amorphous Al2O3 bearing 7.2 OH groups per square nanometer, Si atom (bonded to 3 O and C) of intact adsorbed (3-aminopropyl)triethoxysilane, adsorbate coverage of 0.45 per nm²
functional: r²SCAN+rVV10
remark: one small patch, and a learned potential made the glass; the surface is metastable, as it has a lower form
shortest bond length Si-O: 1.62 Å
longest bond length Si-O: 1.66 Å
bond length Si-C: 1.86 Å
height above the adsorbate-free surface's top heavy atom: 1.9 Å